Crystal & System & Theory & Remark & Result \\
\hline
θ-Al$_2$O$_3$ & complex of F at the O position and H at an interstitial site, charge -1, spin 1/2, on the O site with 3 Al at a mean 1.83 Å, about C1 symmetry, nucleus: Al with 4 O at 1.78 to 1.83 Å, 2.61 Å from the atom with the most spin & HSE06 & this charge is never the stable one & quadrupole coupling eQVzz/h of ²⁷Al 3.88 MHz; field-gradient asymmetry η 0.89; net spin on the atom (in its Voronoi cell) 0.181 electrons; net s spin on the atom (in its PAW sphere) 0.020 electrons; net p spin on the atom (in its PAW sphere) 0.030 electrons; net d spin on the atom (in its PAW sphere) 0.016 electrons \\
wurtzite AlN & complex of Hf at the Al position and Li at the Al position, charge 0, spin 1/2, about C1 symmetry, nucleus: Al with 4 N at 1.87 to 1.91 Å, 1.91 Å from the atom with the most spin & DD-PBE0 on HSE06 geometries & - & quadrupole coupling eQVzz/h of ²⁷Al 5.81 MHz; net spin on the atom (in its Voronoi cell) 0.001 electrons \\